Computed values

At the PBEsol ΔSCF on r2SCAN+rVV10 geometries level, a surface Ta atom (bonded to 2 H and 10 Ta, and to C and Si of the adsorbate; 0.2 Å above the adsorbate-free surface's top heavy atom) beside reacted SiHMe3 (split into C3H9Si (on Ta) and H (on Ta)) on uncovered (110) face of tantalum (adsorbed at an areal density of 0.81/nm²) (remark: its lab check passed, but had no case like this; other products may be lower) shows a core-level Ta 4f7/2 binding energy (from the Fermi level, calibrated to one measured line) of 22.24 eV and a core-level Ta 4f7/2 binding-energy shift (relative to the substrate's own line) of 0.67 eV.